Simulation summary

According to harmonic transition-state theory on optB88-vdW//rev-vdW-DF2, the reaction HCHO* → CH2* + O* on Ru(0001) precovered with 1.9 (MeCp) per nm² (1.59 nm² cell) (remark: the same calculation in rev-vdW-DF2 missed its lab check on clean surfaces' barriers) has a log10 of the forward rate constant in s⁻¹ at 200 °C of 5.1, a log10 of the forward rate constant in s⁻¹ at 300 °C of 6.5, a log10 of the forward rate constant in s⁻¹ at 400 °C of 7.5 and a 300 °C reverse rate constant per site at unit coverages, log10(k/s⁻¹) of -2.0. According to harmonic transition-state theory on r²SCAN+rVV10//rev-vdW-DF2, the formation of HCO* and H* from HCHO* on the Ir(111) slab with EtCp preadsorbed at a surface density of 1.9 nm⁻² (1.61 nm² cell) (remark: the same calculation in rev-vdW-DF2 missed its lab check on clean surfaces' barriers; the saddle is mainly another motion than the bond's breaking) has a log10 of the forward rate constant in s⁻¹ at 200 °C of 12.2, a log10 of the forward rate constant in s⁻¹ at 300 °C of 12.3, a log10 of the forward rate constant in s⁻¹ at 400 °C of 12.4 and a 300 °C reverse rate constant per site at unit coverages, log10(k/s⁻¹) of 6.8. According to harmonic transition-state theory on r²SCAN+rVV10//rev-vdW-DF2, the elementary step SiI3CH3* → CH3* + SiI3* on Ti5Si3(0001) with mixed Si/Ti termination (remark: the same calculation in rev-vdW-DF2 missed its lab check on barriers; run without spin, with rev-vdW-DF2's change with spin added; the program warned about an electronic state; it probably has a faster way to split; only an estimate, as no saddle converged; further bonds break past the saddle) has a log10 of the forward rate constant in s⁻¹ at 200 °C of 7.4, a log10 of the forward rate constant in s⁻¹ at 300 °C of 8.5, a log10 of the forward rate constant in s⁻¹ at 400 °C of 9.4, a 300 °C reverse rate constant per site at unit coverages, log10(k/s⁻¹) of -14.0 and a log₁₀ of the surface reaction probability per collision from the gas phase at 300 °C of 0.0. According to harmonic transition-state theory on rev-vdW-DF2, the reaction TaBr5* + H* → TaBr4* + HBr* on Si-terminated TaSi2(10-12) precovered with 13.8 H per nm² (1.53 nm² cell) (remark: this method missed its lab check on clean surfaces' barriers; it may split as it lands; the surface itself rearranges; the barrier may be too high, as the path starts above the reactants' lowest state; the layer rearranges into a higher form than its reference, and a lower one may exist; may be too fast, as any rise to the separated fragments isn't counted) has a log10 of the forward rate constant in s⁻¹ at 200 °C, per site at unit coverages of -1.9, a log10 of the forward rate constant in s⁻¹ at 300 °C, per site at unit coverages of 0.8 and a log10 of the forward rate constant in s⁻¹ at 400 °C, per site at unit coverages of 2.7. According to harmonic transition-state theory on optB88-vdW//rev-vdW-DF2, the reaction Rh(EtCp)(cod)* → Rh(cyclo[CH2CH2CHCHCH2CHCHCH])(EtCp)* + H* on Rh(211) precovered with 11.2 H per nm² (1.78 nm² cell, cod: 1,5-cyclooctadiene) (remark: the same calculation in rev-vdW-DF2 missed its lab check on clean surfaces' barriers; an adsorbate's ring lies on the surface, and has nearly left its metal; the barrier may be too high, as the path starts above the reactants' lowest state; may be too fast, as any rise to the separated fragments isn't counted) has a log10 of the forward rate constant in s⁻¹ at 200 °C of 2.0, a log10 of the forward rate constant in s⁻¹ at 300 °C of 3.9 and a log10 of the forward rate constant in s⁻¹ at 400 °C of 5.2. At the harmonic transition-state theory on rev-vdW-DF2 level, the CH3CHC* → CH2CHC* + H* step on a η2-CuAl(001) slab with Al/Cu termination, Miller indices referred to axes b < c < a (remark: this method missed its lab check on barriers; the barrier may be too low, as DFT didn't follow the whole path) shows a log10 of the forward rate constant in s⁻¹ at 200 °C of 1.3, a log10 of the forward rate constant in s⁻¹ at 300 °C of 3.2, a log10 of the forward rate constant in s⁻¹ at 400 °C of 4.5 and a 300 °C reverse rate constant per site at unit coverages, log10(k/s⁻¹) of 4.8. According to harmonic transition-state theory on optB88-vdW//rev-vdW-DF2, CH2NH2* → CH2* + NH2* on Al-terminated NiAl(100) (remark: the same calculation in rev-vdW-DF2 missed its lab check on barriers) has a log10 of the forward rate constant in s⁻¹ at 200 °C of 2.4, a log10 of the forward rate constant in s⁻¹ at 300 °C of 4.5, a log10 of the forward rate constant in s⁻¹ at 400 °C of 6.0 and a 300 °C reverse rate constant per site at unit coverages, log10(k/s⁻¹) of -7.7. According to harmonic transition-state theory on r²SCAN+rVV10//rev-vdW-DF2, the reaction AlH(CH3)2* → AlH(CH3)* + CH3* on Al/Co-terminated CoAl(110) precovered with 6.6 Cl per nm² (0.91 nm² cell) (remark: the same calculation in rev-vdW-DF2 missed its lab check on clean surfaces' barriers; the barrier may be too high, as the path starts above the reactants' lowest state; the slab's lower magnetic state isn't used; further bonds break past the saddle) has a log10 of the forward rate constant in s⁻¹ at 200 °C of 8.0, a log10 of the forward rate constant in s⁻¹ at 300 °C of 8.6, a log10 of the forward rate constant in s⁻¹ at 400 °C of 9.1 and a decadic logarithm of the reactive sticking coefficient at 300 °C in the absence of blocking by the layer of 0.0. At the harmonic transition-state theory on r²SCAN+rVV10//rev-vdW-DF2 level, the reaction MoO2(acac)2* + O* → MoO2(CH3C(O)CC(CH3)O)(acac)* + OH* on Mo(110) precovered with 9.1 O per nm² (1.75 nm² cell, acac: acetylacetonate) (remark: the same calculation in rev-vdW-DF2 missed its lab check on clean surfaces' barriers; may be too fast, as any rise to the separated fragments isn't counted) shows a log10 of the forward rate constant in s⁻¹ at 200 °C, per site at unit coverages of -3.7, a log10 of the forward rate constant in s⁻¹ at 300 °C, per site at unit coverages of -0.8 and a log10 of the forward rate constant in s⁻¹ at 400 °C, per site at unit coverages of 1.2. According to harmonic transition-state theory on optB88-vdW//rev-vdW-DF2, the reaction Zr(N(CH3)2)* + H* → Zr* + HN(CH3)2* on Al-terminated D023-ZrAl3(110) (remark: the same calculation in rev-vdW-DF2 missed its lab check on barriers) has a log10 of the forward rate constant in s⁻¹ at 200 °C, per site at unit coverages of -11.3, a log10 of the forward rate constant in s⁻¹ at 300 °C, per site at unit coverages of -7.2, a log10 of the forward rate constant in s⁻¹ at 400 °C, per site at unit coverages of -4.3 and a 300 °C reverse rate constant per site at unit coverages, log10(k/s⁻¹) of 1.0. At the harmonic transition-state theory on rev-vdW-DF2 level, the reaction MoO2(HBr)(NH2)Br* → MoO2(NH2)Br* + HBr* on Mo/N-terminated β-Mo2N(001) (remark: this method missed its lab check on barriers; the program warned about an electronic state; no saddle was found on the path) shows a log10 of the forward rate constant in s⁻¹ at 200 °C of 11.1, a log10 of the forward rate constant in s⁻¹ at 300 °C of 11.7, a log10 of the forward rate constant in s⁻¹ at 400 °C of 12.2 and a 300 °C reverse rate constant per site at unit coverages, log10(k/s⁻¹) of 10.1. According to harmonic transition-state theory on rev-vdW-DF2, the reaction Al(N(CH3)2)(acac)* → Al(N(CH3)2)* + acac* on Al-terminated Ni2Al3(10-11) (acac: acetylacetonate) (remark: this method missed its lab check on barriers) has a log10 of the forward rate constant in s⁻¹ at 200 °C of 1.2, a log10 of the forward rate constant in s⁻¹ at 300 °C of 3.4, a log10 of the forward rate constant in s⁻¹ at 400 °C of 4.9 and a 300 °C reverse rate constant per site at unit coverages, log10(k/s⁻¹) of 4.7. At the harmonic transition-state theory on RPBE//rev-vdW-DF2 level, the reaction Hf(CH3)(NH3)Cp2* → Hf(CH3)Cp2* + NH3* on Hf/N-terminated HfN(100) shows a log10 of the forward rate constant in s⁻¹ at 200 °C of 7.8, a log10 of the forward rate constant in s⁻¹ at 300 °C of 8.8, a log10 of the forward rate constant in s⁻¹ at 400 °C of 9.5 and a 300 °C reverse rate constant per site at unit coverages, log10(k/s⁻¹) of 4.6. At the harmonic transition-state theory on rev-vdW-DF2 level, the reaction SiH2Cl2* → SiHCl2* + H* on Si-terminated PtSi(011) (axes b < a < c) precovered with 4.4 PF3 per nm² (1.58 nm² cell) (remark: this method missed its lab check on clean surfaces' barriers; the layer has a lower arrangement that the search missed; the barrier may be too high, as the path starts above the reactants' lowest state; the layer rearranges into a higher form than its reference, and a lower one may exist; the search may have missed a lower arrangement of the layer) shows a log10 of the forward rate constant in s⁻¹ at 200 °C of 2.6, a log10 of the forward rate constant in s⁻¹ at 300 °C of 4.1, a log10 of the forward rate constant in s⁻¹ at 400 °C of 5.2 and a decadic logarithm of the reactive sticking coefficient at 300 °C in the absence of blocking by the layer of -9.8. At the harmonic transition-state theory on r²SCAN+rVV10//rev-vdW-DF2 level, the reaction CH3NH* → CH3N* + H* on Al/Ru-terminated RuAl(110) (remark: the same calculation in rev-vdW-DF2 missed its lab check on barriers; the slab's lower magnetic state isn't used) shows a log10 of the forward rate constant in s⁻¹ at 200 °C of 8.0, a log10 of the forward rate constant in s⁻¹ at 300 °C of 8.9, a log10 of the forward rate constant in s⁻¹ at 400 °C of 9.6 and a 300 °C reverse rate constant per site at unit coverages, log10(k/s⁻¹) of -0.4. According to harmonic transition-state theory on RPBE//rev-vdW-DF2, the reaction Sc(cyclo[CCHCHCHCH])CpCl* → ScCpCl* + cyclo[CCHCHCHCH]* on Sc/Si-terminated ScSi(010) (axes c < a < b) (remark: the saddle has no imaginary mode on a rigid slab; DFT didn't follow the whole path) has a log10 of the forward rate constant in s⁻¹ at 200 °C of 3.2, a log10 of the forward rate constant in s⁻¹ at 300 °C of 4.9, a log10 of the forward rate constant in s⁻¹ at 400 °C of 6.2 and a 300 °C reverse rate constant per site at unit coverages, log10(k/s⁻¹) of 9.6. According to harmonic transition-state theory on optB88-vdW//rev-vdW-DF2, the elementary step Co(CH2CHCH2)(CO)3* → Co(CH2CHCH)(CO)3* + H* on CoSi2(111) (Si termination) with N(CH3)2 pre-adsorbed at 2.7 per nm² (1.49 nm² cell) (remark: the same calculation in rev-vdW-DF2 missed its lab check on clean surfaces' barriers; may be too fast, as any rise to the separated fragments isn't counted) has a log10 of the forward rate constant in s⁻¹ at 200 °C of 8.4, a log10 of the forward rate constant in s⁻¹ at 300 °C of 9.0 and a log10 of the forward rate constant in s⁻¹ at 400 °C of 9.4. At the harmonic transition-state theory on RPBE//rev-vdW-DF2 level, the elementary step SiF(CH3)3* + * → Si(CH3)3* + F* on Pt(111) (remark: the reactant is unbound in this method, so this means little) shows a log10 of the forward rate constant in s⁻¹ at 200 °C of -7.4, a log10 of the forward rate constant in s⁻¹ at 300 °C of -4.0 and a log10 of the forward rate constant in s⁻¹ at 400 °C of -1.6. According to harmonic transition-state theory on r²SCAN+rVV10//rev-vdW-DF2, the reaction MoH* → Mo* + H* on Mo/Si-terminated tetragonal MoSi2(110) (remark: the same calculation in rev-vdW-DF2 missed its lab check on barriers) has a log10 of the forward rate constant in s⁻¹ at 200 °C of 9.2, a log10 of the forward rate constant in s⁻¹ at 300 °C of 10.0, a log10 of the forward rate constant in s⁻¹ at 400 °C of 10.6 and a 300 °C reverse rate constant per site at unit coverages, log10(k/s⁻¹) of 13.1. According to harmonic transition-state theory on rev-vdW-DF2, SiFN(CH3)2* → N(CH3)2* + SiF* on the Si-terminated ZrSi2(021) surface (c < a < b) (remark: this method missed its lab check on barriers) has a log10 of the forward rate constant in s⁻¹ at 200 °C of 7.4, a log10 of the forward rate constant in s⁻¹ at 300 °C of 8.4, a log10 of the forward rate constant in s⁻¹ at 400 °C of 9.0 and a 300 °C reverse rate constant per site at unit coverages, log10(k/s⁻¹) of 2.4. According to harmonic transition-state theory on optB88-vdW//rev-vdW-DF2, the reaction SiH3N(C(CH3)(NCH(CH3)2))(CH(CH3)2)* → SiH2N(C(CH3)(NCH(CH3)2))(CH(CH3)2)* + H* at the Ni/Si-terminated NiSi(010) surface, with lattice constants b < a < c (remark: the same calculation in rev-vdW-DF2 missed its lab check on barriers; a lower, chelated state may have been missed) has a log10 of the forward rate constant in s⁻¹ at 200 °C of 12.8, a log10 of the forward rate constant in s⁻¹ at 300 °C of 12.8 and a log10 of the forward rate constant in s⁻¹ at 400 °C of 12.9. According to harmonic transition-state theory on rev-vdW-DF2, Al(CH3CH(CH2)CH3)(Cp)* decomposition to Al(Cp)* and CH3CH(CH2)CH3* on RhAl(110) (Al/Rh-terminated) (remark: this method missed its lab check on barriers; an adsorbate's ring lies on the surface, and has nearly left its metal) has a log10 of the forward rate constant in s⁻¹ at 200 °C of 2.8, a log10 of the forward rate constant in s⁻¹ at 300 °C of 4.8 and a log10 of the forward rate constant in s⁻¹ at 400 °C of 6.2. According to harmonic transition-state theory on RPBE//rev-vdW-DF2, the reaction AlCpCl* → AlCl* + (Cp)* on Al/Cu-terminated θ-CuAl2(101) has a log10 of the forward rate constant in s⁻¹ at 200 °C of 8.4, a log10 of the forward rate constant in s⁻¹ at 300 °C of 9.1, a log10 of the forward rate constant in s⁻¹ at 400 °C of 9.6 and a 300 °C reverse rate constant per site at unit coverages, log10(k/s⁻¹) of 10.3. According to harmonic transition-state theory on RPBE//rev-vdW-DF2, the elementary step Al(CH3)2Cl* → Al(CH3)2* + Cl* on Al3Ta(110) (Al termination) with CH3O pre-adsorbed at 8.6 per nm² (1.4 nm² cell) (remark: an adsorbed state may be short-lived; the layer has a lower arrangement that the search missed; the saddle has no imaginary mode on a rigid slab; the surface itself rearranges; the layer rearranges into a higher form than its reference, and a lower one may exist; may be too fast, as any rise to the separated fragments isn't counted; the reactant is unbound in this method, so this means little) has a log10 of the forward rate constant in s⁻¹ at 200 °C of -31.5, a log10 of the forward rate constant in s⁻¹ at 300 °C of -24.4 and a log10 of the forward rate constant in s⁻¹ at 400 °C of -19.4. At the harmonic transition-state theory on optB88-vdW//rev-vdW-DF2 level, the reaction Rh(CH2CHCH2)(CO)2* → Rh(CH2CHCH2)(CO)* + CO* on Si-terminated MnP-type RhSi(011) (axes b < a < c) precovered with 3.8 N(CH3)2 per nm² (1.58 nm² cell) (remark: the same calculation in rev-vdW-DF2 missed its lab check on clean surfaces' barriers; may be too fast, as any rise to the separated fragments isn't counted) shows a log10 of the forward rate constant in s⁻¹ at 200 °C of 4.6, a log10 of the forward rate constant in s⁻¹ at 300 °C of 6.1, a log10 of the forward rate constant in s⁻¹ at 400 °C of 7.1 and a decadic logarithm of the reactive sticking coefficient at 300 °C in the absence of blocking by the layer of 0.0. According to harmonic transition-state theory on rev-vdW-DF2, the SiCl4* → SiCl3* + Cl* step on a CoSi(100) slab with Co/Si termination and 1.3 iPr-amd per nm² already adsorbed (1.56 nm² cell, iPr-amd: N,N'-diisopropylacetamidinate) (remark: this method missed its lab check on clean surfaces' barriers; DFT didn't follow the whole path; may be too fast, as any rise to the separated fragments isn't counted) has a log10 of the forward rate constant in s⁻¹ at 200 °C of 7.4, a log10 of the forward rate constant in s⁻¹ at 300 °C of 8.3 and a log10 of the forward rate constant in s⁻¹ at 400 °C of 8.9. According to harmonic transition-state theory on optB88-vdW//rev-vdW-DF2, the reaction SiHBr2* → SiHBr* + Br* on Si-terminated Mo5Si3(110) (remark: the same calculation in rev-vdW-DF2 missed its lab check on barriers) has a log10 of the forward rate constant in s⁻¹ at 200 °C of 4.3, a log10 of the forward rate constant in s⁻¹ at 300 °C of 5.8, a log10 of the forward rate constant in s⁻¹ at 400 °C of 6.8 and a 300 °C reverse rate constant per site at unit coverages, log10(k/s⁻¹) of 2.0. At the harmonic transition-state theory on rev-vdW-DF2 level, the elementary step Si3H8* → SiH3SiH2* + SiH3* over the Si termination of NbSi2(10-12) in the presence of preadsorbed chlorine (9.1 atoms/nm²) (1.53 nm² cell) (remark: this method missed its lab check on clean surfaces' barriers; the surface itself rearranges; an adsorbed state may be short-lived; it may split as it lands; the layer has a lower arrangement that the search missed; the layer rearranges into a higher form than its reference, and a lower one may exist; the search may have missed a lower arrangement of the layer; may include a further rebuilding of the surface; getting through the layer probably has a higher barrier; only an estimate, as no saddle converged) shows a log10 of the forward rate constant in s⁻¹ at 200 °C of -5.8, a log10 of the forward rate constant in s⁻¹ at 300 °C of -3.1 and a log10 of the forward rate constant in s⁻¹ at 400 °C of -1.2. At the harmonic transition-state theory on optB88-vdW//rev-vdW-DF2 level, the elementary step SiH3N(CH3)2(ads) → SiH2N(CH3)2(ads) + H(ads) on CH2CHCH2-precovered (2.9 nm⁻²) δ-Ni2Si(100) with Ni termination, indexed in the b < a < c setting (1.05 nm² cell) (remark: the same calculation in rev-vdW-DF2 missed its lab check on clean surfaces' barriers; the layer rearranges into a higher form than its reference, and a lower one may exist; it may split as it lands; may be too fast, as any rise to the separated fragments isn't counted) shows a log10 of the forward rate constant in s⁻¹ at 200 °C of 13.0, a log10 of the forward rate constant in s⁻¹ at 300 °C of 13.1 and a log10 of the forward rate constant in s⁻¹ at 400 °C of 13.1. At the harmonic transition-state theory on RPBE//rev-vdW-DF2 level, *NH3 + *I → *NH2 + *HI over Si-terminated HfSi(210) (cell axes b < c < a) (remark: a lower minimum lies just before the saddle) shows a log10 of the forward rate constant in s⁻¹ at 200 °C, per site at unit coverages of -4.9, a log10 of the forward rate constant in s⁻¹ at 300 °C, per site at unit coverages of -1.9 and a log10 of the forward rate constant in s⁻¹ at 400 °C, per site at unit coverages of 0.3. At the harmonic transition-state theory on optB88-vdW//rev-vdW-DF2 level, the reaction TiCpCl3* → TiCpCl2* + Cl* on Al-terminated Al3Ti(110) precovered with 2.9 CH3CH(CH2)CH3 per nm² (1.4 nm² cell) (remark: the same calculation in rev-vdW-DF2 missed its lab check on clean surfaces' barriers; the program warned about an electronic state; the layer rearranges into a higher form than its reference, and a lower one may exist; the search may have missed a lower arrangement of the layer; may be too fast, as any rise to the separated fragments isn't counted) shows a log10 of the forward rate constant in s⁻¹ at 200 °C of 5.9, a log10 of the forward rate constant in s⁻¹ at 300 °C of 6.8 and a log10 of the forward rate constant in s⁻¹ at 400 °C of 7.5.